{"compound": "monoclinic ordered PbSe₀.₄Te₀.₆", "space_group": "#12", "system": "(001)-plane biaxial strain: -0.5%", "method": "MACE-MPA-0 (machine-learned potential)", "energy relative to the unstrained structure [meV per atom]": 0.405, "mean biaxial stress (tension positive) [GPa]": -0.391}
{"compound": "rhombohedral Bi₂Sb₂S₃Te₃", "space_group": "#160", "system": "(001)-plane biaxial strain: +1%", "method": "LDA", "energy relative to the unstrained structure [meV per atom]": 1.563, "mean biaxial stress (tension positive) [GPa]": 0.896}
{"compound": "orthorhombic Hf₂ZrTiO₈ (hafnium zirconium titanium oxide)", "space_group": "#21", "system": "(001)-plane biaxial strain: +0.5%", "method": "PET-MAD-S 1.6+D3(BJ) (machine-learned potential)", "energy relative to the unstrained structure [meV per atom]": 0.355, "mean biaxial stress (tension positive) [GPa]": 0.874}
{"compound": "trigonal ordered ZnS₀.₆₂₅Se₀.₃₇₅", "space_group": "#156", "system": "uniaxial strain ε = -2% along [11̄00]", "method": "Stillinger-Weber (force field)", "energy relative to the unstrained structure [meV per atom]": 2.179, "uniaxial normal stress (compression negative) [GPa]": -1.627}
{"compound": "monoclinic GeSi₂N₄", "space_group": "#6", "system": "(001)-plane biaxial strain: +1.6%", "method": "PET-MAD-S 1.6 (machine-learned potential)", "energy relative to the unstrained structure [meV per atom]": 7.389, "mean biaxial stress (tension positive) [GPa]": 6.543}
{"compound": "rhombohedral ordered Si₀.₅Ge₀.₅", "space_group": "#166", "system": "(0001)-plane biaxial strain: +1%", "method": "PET-MAD-S 1.6 (machine-learned potential)", "energy relative to the unstrained structure [meV per atom]": 2.321, "mean biaxial stress (tension positive) [GPa]": 1.711}
{"compound": "WMo3S8", "space_group": "P-6m2", "system": "-1.6% biaxial strain in the (0001) plane", "method": "optB88-vdW", "remark": "doubtful: it includes the strain energy of another functional's geometry", "energy relative to the unstrained structure [meV per atom]": 1.594}
{"compound": "ordered GaTe₀.₅Se₀.₅", "system": "sheet, uniaxial strain εyy = -1%, y in-plane and ⊥ shortest lattice vector", "method": "r2SCAN", "energy relative to the unstrained structure [meV per atom]": 0.799, "uniaxial stress as force per unit width (positive for tension) [N/m]": -0.674}
{"compound": "delta-titanium nitride", "system": "under uniaxial strain of +1.5% in the [111] direction, other dimensions fixed", "method": "MEAM (force field)", "energy relative to the unstrained structure [meV per atom]": 3.135, "uniaxial normal stress (compression negative) [GPa]": 6.962}
{"compound": "hcp iron", "space_group": "#194", "system": "uniaxial strain ε = -3% along [112̄0]", "method": "EAM (force field)", "energy relative to the unstrained structure [meV per atom]": 1.235, "uniaxial normal stress (compression negative) [GPa]": -1.637}
{"compound": "FeRuCo2Ni2", "space_group": "Pm", "system": "+2% uniaxial strain along [010]", "method": "PET-OMat-S (machine-learned potential)", "energy relative to the unstrained structure [meV per atom]": 2.865, "uniaxial normal stress (compression negative) [GPa]": 3.881}
{"compound": "monoclinic Co₄Cu intermetallic", "space_group": "#8", "system": "uniaxial strain ε = -1% along [100]", "method": "SevenNet-0 (machine-learned potential)", "energy relative to the unstrained structure [meV per atom]": 0.562, "uniaxial normal stress (compression negative) [GPa]": -1.637}
{"compound": "δ2-molybdenum mononitride", "system": "uniaxial strain ε = -1% along [11̄00]", "method": "PET-OMAD-S (machine-learned potential)", "energy relative to the unstrained structure [meV per atom]": 1.194, "uniaxial normal stress (compression negative) [GPa]": -3.934}
{"compound": "H4MgCdO4", "system": "sheet, +1% biaxial strain in its plane", "method": "PBEsol", "energy relative to the unstrained structure [meV per atom]": 0.666, "mean in-plane 2D stress (positive = tensile) [N/m]": 0.782}
{"compound": "4H-silicon carbide", "system": "(0001)-plane biaxial strain: +4.5%", "method": "Tersoff (force field)", "energy relative to the unstrained structure [meV per atom]": 70.44, "mean biaxial stress (tension positive) [GPa]": 22.21}
{"compound": "orthorhombic Sr₂LaNbO₆ (strontium lanthanum niobium oxide)", "space_group": "#25", "system": "(001)-plane biaxial strain: -3%", "method": "PBEsol", "energy relative to the unstrained structure [meV per atom]": 11.44, "mean biaxial stress (tension positive) [GPa]": -3.731}
{"compound": "tetragonal hafnium silicon selenide", "space_group": "#129", "system": "(001)-plane biaxial strain: +1%", "method": "PBEsol", "remark": "doubtful", "energy relative to the unstrained structure [meV per atom]": 1.941}
{"compound": "Mg2TiGeO6", "space_group": "R3", "system": "+1% biaxial strain in the (0001) plane", "method": "PBEsol", "energy relative to the unstrained structure [meV per atom]": 2.337, "mean biaxial stress (tension positive) [GPa]": 4.048}
{"compound": "tetragonal GeHf₅N₈", "space_group": "#82", "system": "(001)-plane biaxial strain: +2%", "method": "PET-OMat-S (machine-learned potential)", "energy relative to the unstrained structure [meV per atom]": 8.251, "mean biaxial stress (tension positive) [GPa]": 4.947}
{"compound": "trigonal ordered AlAs₀.₅Sb₀.₅", "space_group": "#156", "system": "(0001)-plane biaxial strain: -1%", "method": "PBEsol", "energy relative to the unstrained structure [meV per atom]": 2.257, "mean biaxial stress (tension positive) [GPa]": -1.374}
{"compound": "PdCoSi4", "space_group": "P4/mmm", "system": "+2.25% biaxial strain in the (001) plane", "method": "PET-OMAD-S (machine-learned potential)", "energy relative to the unstrained structure [meV per atom]": 6.278, "mean biaxial stress (tension positive) [GPa]": 3.171}
{"compound": "rhombohedral ordered Ge₀.₅Si₂.₅N₄", "space_group": "#166", "system": "(0001)-plane biaxial strain: -1%", "method": "PBEsol", "energy relative to the unstrained structure [meV per atom]": 4.354, "mean biaxial stress (tension positive) [GPa]": -8.008}
{"compound": "monoclinic Ag₄PdNiSn₂ intermetallic", "space_group": "#6", "system": "(001)-plane biaxial strain: -1%", "method": "MACE-MPA-0 (machine-learned potential)", "energy relative to the unstrained structure [meV per atom]": 1.102, "mean biaxial stress (tension positive) [GPa]": -0.977}
{"compound": "Cd2InAl3O8", "space_group": "Cm", "system": "+4.5% biaxial strain in the (001) plane", "method": "MACE-MPA-0 (machine-learned potential)", "energy relative to the unstrained structure [meV per atom]": 30.89, "mean biaxial stress (tension positive) [GPa]": 9.020}